With PBEsol, we obtain for the (10-10) surface of CsKNa2Te2 in P-3m1 (18.5 Å film) a computed smallest direct gap of 1.323 eV. With HISS, we obtain for In2Ga4Te5Se in Cm a computed smallest direct gap of 1.788 eV and a hole mass (harmonic mean over directions) of 0.391 m_e.